Simulation summary

willemite-II Si3N4 (space group I-43d), O substituting for N, 1 in 16 | SCAN (remark: doubtful: it includes the strain energy of another functional's geometry) | energy of substitution 1.2 eV
Ti3HfCN3 (space group P4/mmm, No. 123), F atom occupying a N lattice site (next to 6 Ti), substituted fraction x = 1/12 | LDA (remark: doubtful: it includes the strain energy of another functional's geometry) | energy of substitution -1.0 eV
SnSi4C5 (space group R3m), In substituting for Si (site 3 of 4), 1 in 16 | PBEsol | energy of substitution 3.6 eV
TaNbCN (space group Pmm2), Pb substituting for Nb, 1 in 8 | r2SCAN (remark: doubtful: it includes the strain energy of another functional's geometry) | energy of substitution 5.4 eV
ThCr2Si2-type YIr2Si2, Sn atom occupying a Si lattice site, substituted fraction x = 1/10 | PBEsol (remark: doubtful: it includes the strain energy of another functional's geometry) | energy of substitution 2.0 eV
In3PSb2 (space group P3m1, No. 156), Cd atom occupying an In lattice site (next to 1 P and 3 Sb), substituted fraction x = 1/12 | PBE+D3(BJ) | energy of substitution 0.4 eV
In2NAs (space group P3m1, No. 156), S atom occupying a N lattice site, substituted fraction x = 1/9 | PBEsol | energy of substitution -2.0 eV
zinc-blende GaN (space group F-43m), Si substituting for N, 1 in 16 | MACE-MPA-0+D3(BJ) (machine-learned potential) | energy of substitution 4.7 eV